Q: What does DFT-PBEsol give for bismuth at the aluminum position in B2 AlIr (sublattice concentration 1/16)?
A: The substitution energy is 5.9 eV.

Task: estimate the r²SCAN+rVV10 result for the Ru(W) defect (4-fold site) in La2O12W3 (C2/c, monoclinic) (1 out of 6).
Answer: substitution energy 6.4 eV

Q: What does r²SCAN+D3(BJ) give for the Si(P) defect in AsBeGeP (Cc, monoclinic) (1 out of 8)?
A: The substitution energy is 1.8 eV.

Q: What does DFT-HSE06 give for the Cl(Br) defect in BrF2Na (P6_3/mmc, hexagonal) (1 out of 8) (remark: doubtful: it includes the strain energy of another functional's geometry)?
A: The substitution energy is 0.4 eV.